Calculated properties

hexagonal Gd2O3 in P-3m1 | PBEsol+U (remark: doubtful: it includes the strain energy of another functional's geometry) | relative energy E_rel (reference: Ia-3 structure): 28.55 meV atom⁻¹
PtCuGa in F-43m | DFT-PBEsol | density of electronic states g(E) within roughly 0.2 eV on either side of the Fermi level: 0.418 states/eV per atom | average Fermi velocity: 9.099 10⁵ m/s
Sb2STe2, freestanding sheet, biaxially strained in plane by -2.4% | PBE0@PBE | computed minimum direct band gap: 2.126 eV
Sn2Pb2Cu in Ccc2, keeping the AuPb2Sn2 lattice | LAK | density of electronic states g(E) within roughly 0.2 eV on either side of the Fermi level: 0.523 states/eV per atom
Cr3VSi4 in R3, (0001) biaxial strain, ε = +0.8% | PET-OMat-S (machine-learned potential) | mean atomic volume: 12.5 A^3/atom
SrRa2P2O8 in R-3m | hybrid DFT (HSE06) | computed E_gap: 7.07 eV
Si3GeO8 in C2 | DFT-PBEsol | static dielectric constant ε0: 4.4
NiAg2GeO4 in Pmm2, (001) biaxial strain, ε = +2% | DFT-PBEsol | density of electronic states g(E) within roughly 0.2 eV on either side of the Fermi level: 0.294 states/eV per atom | spin polarisation of the electronic states near the Fermi level: 21.50 % | highest spin moment of any atom: 0.511 μB | elastic strain energy: 6.915 meV atom⁻¹ | half-trace of the in-plane stress tensor (compression negative): 4.737 GPa
cubic perovskite AlBiO3 in Pm-3m, at 5 GPa | DFT (r2SCAN) | computed E_gap: 2.20 eV
Al2NP in P3m1, (0001) biaxial strain, ε = +2.4% | PET-OMat-S (machine-learned potential) | mean atomic volume: 15.8 A^3/atom
CoBrCl, freestanding sheet, biaxially strained in plane by +1.5% | HSEsol | magnetic moment: 1.00 μ_B/atom
Ti2Ge2TeO in P4mm | DFT-PBE | mean atomic volume: 17.0 A^3/atom
tetragonal WO3 in P4/ncc | DFT-PBE | lowest zone-centre optic mode frequency (negative when imaginary): -150.4 cm⁻¹
Ca2KCsAs2 in Pmmm | PET-MAD-S 1.6 (machine-learned potential) | lowest zone-centre optic mode frequency (negative when imaginary): 26.40 cm⁻¹
2H-SiC in P63mc, wurtzite-type initial configuration | MEAM (force field) | arithmetic mean of the Voigt and Reuss shear moduli: 145.4 GPa | E_Hill: 360.2 GPa | C11: 471.5 GPa | C12: 219.8 GPa | C13: 2.09 GPa | C33: 672.7 GPa; vs experiment: SiC (α, P63mc): shear modulus = 191 GPa (polycrystal, dynamic resonance), Young's modulus = 420 GPa (ceramic, pressureless sintered, about 96-99% dense, with sintering additives)
Cu2CdCa3O6 in P2/m | DFT (LDA) | E_form: -2.14 eV/atom
In5NSb4 in R3m | DFT (LDA) | mean atomic volume: 29.7 A^3/atom
ZnMn3F8 in P-42m | DFT-PBE | magnetic moment: 0.42 μ_B/atom
Ag5Ba in P6/mmm, keeping the BaSn5 lattice | DFT-PBE | density of electronic states g(E) within roughly 0.2 eV on either side of the Fermi level: 0.432 states/eV per atom
MgZnHgTe3 in Imm2, -2% biaxial strain in the (001) plane | DFT (r2SCAN) | harmonic mean of the directional hole effective masses: 0.245 m0 | elastic strain energy: 3.951 meV atom⁻¹ | half-trace of the in-plane stress tensor (compression negative): -0.980 GPa
PbSiP2 in R3m | hybrid DFT (HSE06) | computed E_gap: 0.80 eV
Hf2ZrFe6Ni3 in R-3m | DFT-PBE | E_form: -0.15 eV/atom
InAl2Sb2As in P3m1 | SevenNet-l3i5 (machine-learned potential) | compression modulus: 50 GPa
MoAg in Cmmm, +1.5% shear strain between [010] and [100] | DFT-PBEsol | density of electronic states g(E) within roughly 0.2 eV on either side of the Fermi level: 0.672 states/eV per atom | average Fermi velocity: 5.647 10⁵ m/s | elastic strain energy: 1.563 meV atom⁻¹ | τ_shear: 2.089 GPa